First-principles data

| Compound | Case | Theory | Remark | Standard reduction potential vs SHE [V] |
|---|---|---|---|---|
| the aqueous half-reaction [Cu(CH2N5)2(H2O)3] + e⁻ ⇌ [Cu(CH2N5)2]⁻ + 3 H2O | ligand, in any protonation state: 5-aminotetrazolate | LC-ωPBE-D3(BJ)/SMD//B3LYP-D4 with no outer waters and a literature proton hydration energy | the same calculation in ωB97M-V/SMD missed its lab check; the method's mean absolute error on like measurements is 0.44 V | 0.90 |
| aqueous half-reaction [Fe(OH)4]⁻ + H⁺ + e⁻ ⇌ [Fe(OH)3(H2O)]⁻ | - | LC-ωPBE-D3(BJ)/SMD//B3LYP-D4 with no outer waters | the same calculation in ωB97M-V/SMD missed its lab check; the method's mean absolute error on like measurements is 0.44 V | 0.18 |
| the aqueous half-reaction [WO2(OH)(H2O)3]⁺ + H⁺ + e⁻ ⇌ [WO(OH)2(H2O)3]⁺ | - | r²SCAN-D4/SMD//B3LYP-D4 with no outer waters | the same calculation in ωB97M-V/SMD missed its lab check; the method's mean absolute error on like measurements is 0.26 V | -0.58 |
| aqueous half-reaction [SnF4(H2O)2] + 2 e⁻ ⇌ [SnF4]²⁻ + 2 H2O | - | ωB97M-V/SMD//B3LYP-D4 with no outer waters and a literature proton hydration energy | this method missed its lab check; the method's mean absolute error on like measurements is 0.49 V | -0.09 |
| aqueous half-reaction [Co(C3H4N2)(H2O)5]³⁺ + e⁻ ⇌ [Co(C3H4N2)(H2O)5]²⁺ | ligand, in any protonation state: pyrazole | ωB97M-V/SMD//B3LYP-D4 with no outer waters and a literature proton hydration energy | this method missed its lab check; the method's mean absolute error on like measurements is 0.49 V | 2.63 |
| aqueous half-reaction [WO4]²⁻ + 2 H2O + H⁺ + e⁻ ⇌ [WO(OH)5]²⁻ | - | PBE0-D3(BJ)/SMD//B3LYP-D4 with 12 explicit outer waters | the method's mean absolute error on like measurements is 0.19 V | -1.17 |
| aqueous half-reaction [Co(C2H4NO2)(H2O)4]²⁺ + e⁻ ⇌ [Co(C2H4NO2)(H2O)4]⁺ | ligand, in any protonation state: glycinate | r²SCAN-D4/SMD//B3LYP-D4 with no outer waters and a literature proton hydration energy | the same calculation in ωB97M-V/SMD missed its lab check; the method's mean absolute error on like measurements is 0.26 V | 0.97 |
| aqueous half-reaction [Ir(OH)6]²⁻ + H⁺ + e⁻ ⇌ [Ir(OH)5(H2O)]²⁻ | - | ωB97M-V/SMD//B3LYP-D4 with 12 explicit outer waters | the method's mean absolute error on like measurements is 0.19 V | 0.65 |
| aqueous half-reaction [VOF3(HF)(H2O)] + H⁺ + e⁻ ⇌ [VF4(H2O)2] | - | ωB97M-V/SMD//B3LYP-D4 with no outer waters | this method missed its lab check; the method's mean absolute error on like measurements is 0.49 V | 1.40 |
| the aqueous half-reaction [SnCl4(OH)2]²⁻ + 2 H⁺ + 2 e⁻ ⇌ [SnCl4]²⁻ + 2 H2O | - | ωB97M-V/SMD//B3LYP-D4 with no outer waters | this method missed its lab check; the method's mean absolute error on like measurements is 0.49 V | 0.28 |
| the aqueous half-reaction [Fe(CN)3(H2O)3] + e⁻ ⇌ [Fe(CN)3(H2O)3]⁻ | ligand, in any protonation state: cyanide | r²SCAN-D4/SMD//B3LYP-D4 with 12 explicit outer waters | the method's mean absolute error on like measurements is 0.30 V; a species may have a lower form | -0.24 |
| the aqueous half-reaction [MoO(H2O)5]²⁺ + e⁻ ⇌ [Mo(OH)2(H2O)4]⁺ | - | ωB97M-V/SMD//B3LYP-D4 with no outer waters and a literature proton hydration energy | this method missed its lab check; the method's mean absolute error on like measurements is 0.49 V | -0.10 |
| aqueous half-reaction [Ir(OH)4(H2O)2] + e⁻ ⇌ [Ir(OH)4(H2O)2]⁻ | - | r²SCAN-D4/SMD//B3LYP-D4 with 12 explicit outer waters | the method's mean absolute error on like measurements is 0.30 V | 0.03 |
| aqueous half-reaction [CrF2(H2O)4]⁺ + e⁻ ⇌ [CrF2(H2O)3] + H2O | - | r²SCAN-D4/SMD//B3LYP-D4 with 12 explicit outer waters | the method's mean absolute error on like measurements is 0.30 V | -0.99 |
| half-reaction [Au(OH)2(H2O)2]⁺(aq) + 2 e⁻ → [Au(OH)2]⁻(aq) + 2 H2O | - | PBE0-D3(BJ)/SMD//B3LYP-D4 with 12 explicit outer waters | the method's mean absolute error on like measurements is 0.19 V | 0.97 |
| 1e⁻/1H⁺ reduction of [VOCl2(H2O)3]⁺(aq) to [VCl2(OH)(H2O)3]⁺(aq) | - | ωB97M-V/SMD//B3LYP-D4 with no outer waters | this method missed its lab check; the method's mean absolute error on like measurements is 0.49 V | 1.18 |
| aqueous half-reaction [SnF2(OH)2(H2O)2] + 2 e⁻ ⇌ [SnF2(OH)2]²⁻ + 2 H2O | - | PBE0-D3(BJ)/SMD//B3LYP-D4 with 12 explicit outer waters | the method's mean absolute error on like measurements is 0.19 V | -0.24 |
| the aqueous half-reaction [WO(OH)3(H2O)2] + e⁻ ⇌ [W(OH)5(H2O)]⁻ | - | r²SCAN-D4/SMD//B3LYP-D4 with no outer waters and a literature proton hydration energy | the same calculation in ωB97M-V/SMD missed its lab check; the method's mean absolute error on like measurements is 0.26 V | -1.71 |
| the aqueous half-reaction [Mn(OH)3(H2O)3] + H⁺ + e⁻ ⇌ [Mn(OH)2(H2O)4] | - | r²SCAN-D4/SMD//B3LYP-D4 with 12 explicit outer waters | the method's mean absolute error on like measurements is 0.30 V | 0.27 |
| aqueous half-reaction [MoOCl2(OH)(H2O)2] + e⁻ ⇌ [MoCl2(OH)3(H2O)]⁻ | - | PBE0-D3(BJ)/SMD//B3LYP-D4 with 12 explicit outer waters | the method's mean absolute error on like measurements is 0.19 V | -0.24 |
| aqueous half-reaction [Ce(C2H4O2)(OH)(H2O)7]³⁺ + e⁻ ⇌ [Ce(C2H3O2)(H2O)7]²⁺ + H2O | ligand, in any protonation state: acetate | ωB97M-V/C-PCM//B3LYP-D4 with no outer waters and a literature proton hydration energy | the same calculation in ωB97M-V/SMD missed its lab check | 2.74 |
| aqueous half-reaction [Cu(NH3)3(H2O)2]²⁺ + e⁻ ⇌ [Cu(NH3)3]⁺ + 2 H2O | - | ωB97M-V/SMD//B3LYP-D4 with no outer waters and a literature proton hydration energy | this method missed its lab check; the method's mean absolute error on like measurements is 0.49 V | 0.54 |
| the aqueous half-reaction [CeF2(H2O)6]²⁺ + e⁻ ⇌ [CeF2(H2O)6]⁺ | - | r²SCAN-D4/SMD//B3LYP-D4 with 12 explicit outer waters | the method's mean absolute error on like measurements is 0.30 V; Ce's f orbital was held fixed, which can move it by several kJ/mol | 0.86 |
| the aqueous half-reaction [Ir(OH)5(H2O)]⁻ + e⁻ ⇌ [Ir(OH)5(H2O)]²⁻ | - | r²SCAN-D4/SMD//B3LYP-D4 with 12 explicit outer waters | the method's mean absolute error on like measurements is 0.30 V | -0.24 |